Relaxed structures from a DFT study of Ti at the coincidence interface of Ir(111) with bcc Ta(110)

They can include metastable forms and reference structures, such as a clean host or a free molecule. Learned potentials proposed many of the starting structures, and made any amorphous part.

A slab (Ir71Ta40Ti), relaxed in r2SCAN with the first 22 atoms held:
112
Lattice="-4.078 7.0634 0 -6.7967 -7.0634 0 0 0 33.3" pbc="T T F"
Ta -5.884 -4.932 13.444
Ta -3.513 -3.5 13.44
Ta -6.576 -2.019 13.402
Ta -9.434 -0.747 13.437
Ta -3.997 -0.747 13.437
Ta -7.019 0.836 13.43
Ta -1.581 0.836 13.43
Ta -4.524 2.131 13.444
Ta -2.153 3.563 13.44
Ta -5.216 5.044 13.402
Ir -7.077 -4.745 15.714
Ir -8.327 -2.372 15.716
Ir -5.56 -2.445 15.664
Ir -2.89 -2.372 15.716
Ir -2.92 2.25 15.705
Ir -8.357 2.25 15.705
Ir -5.717 2.318 15.714
Ir -4.201 4.618 15.664
Ir -7.022 -0.145 15.756
Ir -1.585 -0.145 15.756
Ir -9.772 0.006 15.806
Ir -4.335 0.006 15.806
Ta -7.439 -4.192 6.504
Ta -4.983 -2.78 6.501
Ta -7.978 -1.366 6.506
Ta -2.541 -1.366 6.505
Ta -5.534 0.046 6.503
Ta -0.097 0.045 6.504
Ta -8.524 1.455 6.51
Ta -3.088 1.455 6.51
Ta -6.08 2.872 6.504
Ta -3.624 4.284 6.502
Ta -3.495 -3.487 8.745
Ta -2.135 3.576 8.745
Ta -5.938 -4.898 8.755
Ta -6.486 -2.076 8.752
Ta -9.477 -0.66 8.752
Ta -4.04 -0.659 8.752
Ta -7.023 0.752 8.756
Ta -1.585 0.752 8.755
Ta -4.579 2.165 8.756
Ta -5.127 4.988 8.753
Ta -7.416 -4.2 11.082
Ta -5.004 -2.775 11.066
Ta -7.986 -1.364 11.079
Ta -2.55 -1.364 11.079
Ta -5.526 0.042 11.102
Ta -0.089 0.041 11.102
Ta -8.524 1.462 11.087
Ta -3.086 1.462 11.087
Ta -6.057 2.864 11.081
Ta -3.643 4.287 11.067
Ir -5.674 -5.526 18.011
Ir -7.007 -3.194 17.972
Ir -4.266 -3.218 17.999
Ir -5.649 -0.863 17.99
Ir -8.398 -0.827 18.011
Ir -2.959 -0.827 18.008
Ir -7.02 1.486 17.989
Ir -4.314 1.539 18.013
Ir -1.583 1.487 17.991
Ir -2.911 3.845 17.986
Ir -5.638 3.873 17.963
Ir -4.288 6.202 17.994
Ir -7.02 -6.341 20.205
Ir -8.354 -3.978 20.188
Ir -5.651 -3.976 20.212
Ir -9.733 -1.638 20.209
Ir -7.013 -1.627 20.213
Ir -4.296 -1.647 20.195
Ir -1.578 -1.631 20.213
Ir -8.375 0.729 20.207
Ir -5.654 0.723 20.202
Ir -2.946 0.729 20.208
Ir -7.008 3.084 20.191
Ir -4.291 3.087 20.209
Ir -7.015 -4.769 22.428
Ir -8.372 -2.413 22.441
Ir -5.649 -2.415 22.44
Ir -2.933 -2.412 22.448
Ir -9.729 -0.058 22.435
Ir -7 -0.052 22.433
Ir -4.293 -0.052 22.431
Ir -1.584 -0.055 22.441
Ir -8.365 2.3 22.433
Ir -5.646 2.293 22.426
Ir -2.939 2.294 22.43
Ir -4.295 4.64 22.443
Ir -5.651 -5.549 24.628
Ir -7.023 -3.218 24.635
Ir -4.288 -3.196 24.641
Ir -8.351 -0.821 24.634
Ir -5.64 -0.826 24.64
Ir -2.958 -0.798 24.638
Ir -6.992 1.506 24.636
Ir -1.59 1.522 24.637
Ir -5.63 3.816 24.639
Ir -2.94 3.845 24.647
Ir -4.298 6.217 24.639
Ti -4.292 1.508 24.716
Ir -7.003 -6.344 26.797
Ir -8.383 -3.988 26.814
Ir -5.653 -3.979 26.796
Ir -9.726 -1.606 26.792
Ir -7.021 -1.642 26.793
Ir -4.287 -1.612 26.802
Ir -1.574 -1.629 26.784
Ir -8.379 0.73 26.801
Ir -5.635 0.738 26.823
Ir -2.952 0.74 26.821
Ir -6.996 3.08 26.804
Ir -4.294 3.058 26.824

A slab (Ir71Ta40Ti), relaxed in r2SCAN with the first 22 atoms held:
112
Lattice="-4.078 7.0634 0 -6.7967 -7.0634 0 0 0 33.3" pbc="T T F"
Ta -5.884 -4.932 13.444
Ta -3.513 -3.5 13.44
Ta -6.576 -2.019 13.402
Ta -9.434 -0.747 13.437
Ta -3.997 -0.747 13.437
Ta -7.019 0.836 13.43
Ta -1.581 0.836 13.43
Ta -4.524 2.131 13.444
Ta -2.153 3.563 13.44
Ta -5.216 5.044 13.402
Ir -7.077 -4.745 15.714
Ir -8.327 -2.372 15.716
Ir -5.56 -2.445 15.664
Ir -2.89 -2.372 15.716
Ir -2.92 2.25 15.705
Ir -8.357 2.25 15.705
Ir -5.717 2.318 15.714
Ir -4.201 4.618 15.664
Ir -7.022 -0.145 15.756
Ir -1.585 -0.145 15.756
Ir -9.772 0.006 15.806
Ir -4.335 0.006 15.806
Ta -7.439 -4.192 6.504
Ta -4.983 -2.78 6.501
Ta -7.978 -1.367 6.505
Ta -2.541 -1.366 6.506
Ta -5.534 0.045 6.505
Ta -0.096 0.045 6.503
Ta -8.525 1.455 6.509
Ta -3.087 1.455 6.51
Ta -6.08 2.871 6.504
Ta -3.623 4.283 6.502
Ta -3.495 -3.487 8.744
Ta -2.136 3.576 8.745
Ta -5.938 -4.899 8.756
Ta -6.486 -2.076 8.752
Ta -9.477 -0.66 8.752
Ta -4.04 -0.66 8.753
Ta -7.023 0.751 8.756
Ta -1.586 0.751 8.755
Ta -4.579 2.165 8.756
Ta -5.127 4.987 8.753
Ta -7.417 -4.2 11.082
Ta -5.003 -2.776 11.066
Ta -7.987 -1.364 11.079
Ta -2.549 -1.364 11.079
Ta -5.527 0.041 11.102
Ta -0.089 0.041 11.102
Ta -8.525 1.461 11.087
Ta -3.087 1.462 11.087
Ta -6.058 2.864 11.082
Ta -3.644 4.288 11.066
Ir -5.673 -5.524 18.008
Ir -7 -3.192 17.964
Ir -4.266 -3.22 17.988
Ir -5.647 -0.864 17.994
Ir -8.397 -0.829 18.01
Ir -2.958 -0.827 18.016
Ir -7.021 1.487 17.992
Ir -4.314 1.535 18.022
Ir -1.581 1.488 17.991
Ir -2.908 3.844 17.991
Ir -5.639 3.872 17.964
Ir -4.286 6.201 17.996
Ir -7.01 -6.342 20.203
Ir -8.359 -3.979 20.201
Ir -5.648 -3.975 20.204
Ir -9.731 -1.637 20.217
Ir -7.016 -1.635 20.208
Ir -4.295 -1.641 20.203
Ir -1.575 -1.635 20.208
Ir -8.381 0.727 20.206
Ir -5.661 0.721 20.205
Ir -2.939 0.728 20.209
Ir -7.001 3.08 20.201
Ir -4.29 3.094 20.207
Ir -7.015 -4.772 22.43
Ir -8.373 -2.415 22.445
Ir -5.655 -2.417 22.434
Ir -2.929 -2.413 22.438
Ir -9.728 -0.061 22.442
Ir -6.998 -0.05 22.407
Ir -4.293 -0.064 22.429
Ir -1.583 -0.053 22.406
Ir -8.369 2.291 22.435
Ir -5.647 2.301 22.428
Ir -2.93 2.283 22.405
Ir -4.288 4.651 22.44
Ir -4.289 -3.2 24.643
Ir -5.657 -0.842 24.623
Ir -2.925 -0.83 24.628
Ir -7.002 1.506 24.626
Ir -4.281 1.504 24.635
Ir -1.582 1.506 24.616
Ir -5.635 3.872 24.644
Ir -5.654 -5.568 24.657
Ir -7.022 -3.197 24.653
Ir -8.39 -0.857 24.681
Ir -2.933 3.89 24.691
Ir -4.269 6.204 24.695
Ir -6.997 -6.321 26.815
Ir -8.358 -3.977 26.815
Ir -5.666 -3.989 26.821
Ir -1.615 -1.662 26.808
Ir -6.974 -1.63 26.807
Ir -4.295 -1.621 26.813
Ir -8.371 0.743 26.809
Ir -5.674 0.706 26.809
Ir -2.907 0.733 26.802
Ir -6.997 3.086 26.818
Ir -4.32 3.079 26.808
Ti -9.734 -1.631 26.89

A slab (Ir72Ta40Ti), relaxed in r2SCAN with the first 22 atoms held:
113
Lattice="-4.078 7.0634 0 -6.7967 -7.0634 0 0 0 33.3" pbc="T T F"
Ta -5.884 -4.932 13.444
Ta -3.513 -3.5 13.44
Ta -6.576 -2.019 13.402
Ta -9.434 -0.747 13.437
Ta -3.997 -0.747 13.437
Ta -7.019 0.836 13.43
Ta -1.581 0.836 13.43
Ta -4.524 2.131 13.444
Ta -2.153 3.563 13.44
Ta -5.216 5.044 13.402
Ir -7.077 -4.745 15.714
Ir -8.327 -2.372 15.716
Ir -5.56 -2.445 15.664
Ir -2.89 -2.372 15.716
Ir -2.92 2.25 15.705
Ir -8.357 2.25 15.705
Ir -5.717 2.318 15.714
Ir -4.201 4.618 15.664
Ir -7.022 -0.145 15.756
Ir -1.585 -0.145 15.756
Ir -9.772 0.006 15.806
Ir -4.335 0.006 15.806
Ti -5.931 -4.905 4.615
Ta -5 -2.782 6.464
Ta -7.979 -1.367 6.454
Ta -2.541 -1.367 6.456
Ta -0.079 0.048 6.466
Ta -5.539 0.087 6.466
Ta -3.097 1.397 6.48
Ta -6.064 2.93 6.473
Ta -3.617 4.24 6.464
Ta -7.491 -4.179 6.552
Ta -8.467 1.441 6.562
Ta -3.49 -3.47 8.748
Ta -4.045 -0.661 8.731
Ta -4.579 2.164 8.748
Ta -5.121 4.987 8.731
Ta -5.938 -4.898 8.817
Ta -6.482 -2.064 8.75
Ta -9.482 -0.674 8.75
Ta -1.589 0.733 8.758
Ta -7.018 0.754 8.774
Ta -2.141 3.571 8.763
Ta -7.419 -4.201 11.091
Ta -5.005 -2.774 11.069
Ta -7.988 -1.365 11.081
Ta -2.549 -1.364 11.067
Ta -5.52 0.039 11.1
Ta -0.088 0.041 11.105
Ta -8.521 1.466 11.098
Ta -3.088 1.468 11.087
Ta -6.054 2.858 11.082
Ta -3.652 4.292 11.065
Ir -5.674 -5.524 18.011
Ir -7 -3.191 17.966
Ir -4.269 -3.219 17.991
Ir -5.647 -0.862 17.995
Ir -8.398 -0.828 18.01
Ir -2.96 -0.828 18.01
Ir -7.021 1.488 17.994
Ir -4.315 1.539 18.011
Ir -1.583 1.488 17.994
Ir -2.909 3.844 17.991
Ir -5.64 3.873 17.967
Ir -4.287 6.201 17.995
Ir -7.016 -6.34 20.205
Ir -8.362 -3.983 20.204
Ir -5.649 -3.973 20.206
Ir -9.732 -1.636 20.206
Ir -7.015 -1.63 20.208
Ir -4.295 -1.636 20.206
Ir -1.578 -1.63 20.208
Ir -8.378 0.729 20.206
Ir -5.657 0.724 20.205
Ir -2.941 0.728 20.206
Ir -7.003 3.081 20.204
Ir -4.29 3.091 20.206
Ir -7.012 -4.766 22.427
Ir -8.371 -2.414 22.435
Ir -5.651 -2.414 22.432
Ir -2.933 -2.413 22.435
Ir -9.729 -0.058 22.431
Ir -7.011 -0.057 22.432
Ir -4.292 -0.058 22.431
Ir -1.573 -0.057 22.432
Ir -8.369 2.296 22.431
Ir -5.653 2.297 22.427
Ir -2.931 2.296 22.431
Ir -4.291 4.649 22.432
Ir -5.652 -5.552 24.639
Ir -7.01 -3.198 24.64
Ir -4.291 -3.198 24.642
Ir -8.372 -0.844 24.64
Ir -5.652 -0.844 24.641
Ir -2.934 -0.844 24.64
Ir -7.011 1.511 24.638
Ir -4.292 1.512 24.639
Ir -1.573 1.511 24.638
Ir -5.651 3.865 24.64
Ir -2.932 3.865 24.642
Ir -4.292 6.22 24.641
Ir -7.012 -6.334 26.811
Ir -8.372 -3.982 26.812
Ir -5.653 -3.981 26.811
Ir -9.732 -1.626 26.811
Ir -7.013 -1.628 26.811
Ir -4.295 -1.626 26.811
Ir -1.575 -1.628 26.811
Ir -8.369 0.727 26.811
Ir -5.653 0.73 26.811
Ir -2.932 0.727 26.811
Ir -7.012 3.081 26.812
Ir -4.294 3.082 26.811

A slab (Ir72Ta40Ti, net moment 1.8 μB), relaxed in r2SCAN with the first 22 atoms held:
113
Lattice="-4.078 7.0634 0 -6.7967 -7.0634 0 0 0 33.3" pbc="T T F"
Ta -5.884 -4.932 13.444
Ta -3.513 -3.5 13.44
Ta -6.576 -2.019 13.402
Ta -9.434 -0.747 13.437
Ta -3.997 -0.747 13.437
Ta -7.019 0.836 13.43
Ta -1.581 0.836 13.43
Ta -4.524 2.131 13.444
Ta -2.153 3.563 13.44
Ta -5.216 5.044 13.402
Ir -7.077 -4.745 15.714
Ir -8.327 -2.372 15.716
Ir -5.56 -2.445 15.664
Ir -2.89 -2.372 15.716
Ir -2.92 2.25 15.705
Ir -8.357 2.25 15.705
Ir -5.717 2.318 15.714
Ir -4.201 4.618 15.664
Ir -7.022 -0.145 15.756
Ir -1.585 -0.145 15.756
Ir -9.772 0.006 15.806
Ir -4.335 0.006 15.806
Ti -5.922 -4.887 4.527
Ta -4.993 -2.772 6.455
Ta -7.977 -1.368 6.458
Ta -2.539 -1.366 6.46
Ta -0.084 0.042 6.456
Ta -5.54 0.084 6.472
Ta -3.097 1.412 6.484
Ta -6.069 2.916 6.476
Ta -3.616 4.246 6.471
Ta -7.482 -4.179 6.551
Ta -8.478 1.44 6.562
Ta -3.49 -3.478 8.744
Ta -4.04 -0.66 8.734
Ta -5.125 4.987 8.735
Ta -5.939 -4.899 8.803
Ta -6.485 -2.069 8.75
Ta -9.479 -0.668 8.75
Ta -7.006 0.745 8.786
Ta -1.59 0.742 8.755
Ta -4.579 2.165 8.754
Ta -2.152 3.581 8.774
Ta -7.417 -4.201 11.087
Ta -5.002 -2.775 11.067
Ta -7.987 -1.364 11.077
Ta -2.549 -1.365 11.069
Ta -5.521 0.039 11.101
Ta -0.089 0.042 11.103
Ta -8.522 1.465 11.094
Ta -3.087 1.465 11.086
Ta -6.055 2.861 11.081
Ta -3.65 4.292 11.064
Ir -5.674 -5.524 18.011
Ir -7 -3.19 17.966
Ir -4.269 -3.219 17.991
Ir -5.647 -0.862 17.995
Ir -8.398 -0.828 18.01
Ir -2.96 -0.828 18.01
Ir -7.021 1.488 17.994
Ir -4.315 1.54 18.011
Ir -1.583 1.488 17.994
Ir -2.909 3.844 17.991
Ir -5.64 3.873 17.967
Ir -4.287 6.202 17.995
Ir -7.016 -6.34 20.205
Ir -8.362 -3.983 20.204
Ir -5.649 -3.972 20.206
Ir -9.732 -1.636 20.206
Ir -7.015 -1.63 20.208
Ir -4.295 -1.636 20.206
Ir -1.578 -1.63 20.208
Ir -8.379 0.728 20.206
Ir -5.657 0.724 20.205
Ir -2.941 0.728 20.206
Ir -7.003 3.081 20.204
Ir -4.29 3.091 20.206
Ir -7.012 -4.766 22.427
Ir -8.371 -2.413 22.435
Ir -5.651 -2.414 22.432
Ir -2.933 -2.413 22.435
Ir -9.729 -0.058 22.431
Ir -7.011 -0.057 22.432
Ir -4.292 -0.058 22.431
Ir -1.573 -0.057 22.432
Ir -8.369 2.296 22.431
Ir -5.653 2.297 22.427
Ir -2.931 2.296 22.431
Ir -4.291 4.649 22.432
Ir -5.652 -5.551 24.639
Ir -7.01 -3.198 24.64
Ir -4.291 -3.198 24.642
Ir -8.372 -0.843 24.64
Ir -5.652 -0.843 24.641
Ir -2.934 -0.843 24.64
Ir -7.011 1.511 24.638
Ir -4.292 1.512 24.639
Ir -1.573 1.511 24.638
Ir -5.651 3.866 24.64
Ir -2.932 3.866 24.642
Ir -4.292 6.22 24.641
Ir -7.012 -6.334 26.811
Ir -8.372 -3.982 26.811
Ir -5.653 -3.981 26.811
Ir -9.732 -1.625 26.811
Ir -7.013 -1.627 26.811
Ir -4.295 -1.625 26.811
Ir -1.575 -1.627 26.811
Ir -8.369 0.727 26.81
Ir -5.653 0.73 26.811
Ir -2.932 0.727 26.811
Ir -7.012 3.081 26.811
Ir -4.294 3.082 26.811
